Calculated properties

[vdW-DF-cx] ordered LiMg₀.₅Zn₀.₅N (space group R3m, rhombohedral): computed largest E_g near the Fermi energy = 1.440 eV, computed electronic gap between occupied and empty levels = 1.440 eV
[DFT-HSE06] CoTiGe, (101̄0)-oriented film, about 10 Å thick, orientation given in the ordered crystal's axes, with nickel in place of the outermost cobalt: average DOS within approximately ±0.2 eV of the Fermi level = 0.619 states/eV per atom
[r2SCAN+rVV10] Na2SnBr4 (space group Cmmm), neutral Br vacancy (4-fold site), 28-atom cell, from the pure elements: defect formation energy = 3.13 eV
[DFT-PBEsol] AlScGe (space group Cmcm, orthorhombic): average DOS within approximately ±0.2 eV of the Fermi level = 0.308 states/eV per atom
[DFT (LDA)] MgCs₂Br₄ (space group I4/mmm, tetragonal): bulk modulus B = 24 GPa
[DFT-r2SCAN] ordered Pb₃SnSe₃.₅Te₀.₅ (space group Pm, monoclinic), neutral tin interstitial (Snᵢ), supercell size: 32 atoms, reference: pure elements: defect formation energy = 2.16 eV
[DFT (LDA)] AsP₂S₆ (space group P3̄1m, trigonal): average DOS within approximately ±0.4 eV of the Fermi level = 0.341 states/eV per atom
[HSEsol] GeAs₂ (space group Pbam, orthorhombic), two-dimensional (2D) nanosheet, 1 ML: conduction band minimum below the vacuum level = 3.79 eV
[HSE06+D3] Sb4STe5 (space group Cm), sheet, 1 layer (remark: doubtful): conduction band minimum below the vacuum level = 4.09 eV
[TASK] MgAl2O4 spinel (space group Fd-3m), Y substituting for Mg, 1 in 8 (remark: doubtful): M_tot per cell = 0.472 μB, maximum local spin moment = 0.081 μB
[r2SCAN+rVV10] ordered WSe₀.₅Te₁.₅ (space group P3̄m1, trigonal), neutral tungsten on the tellurium site (W_Te) (site 1 of 3), 48 atoms per supercell (remark: doubtful): M_tot per cell = 0.222 μB, maximum local spin moment = 0.053 μB
[DFT-r2SCAN] NiIr₂ScB (space group P4/mmm, tetragonal), neutral vacant boron site (Va_B), 30 atoms per supercell: mean radial displacement of the defect's first coordination shell (positive outward) = -0.107 Å, largest host-atom relaxation distance = 0.229 Å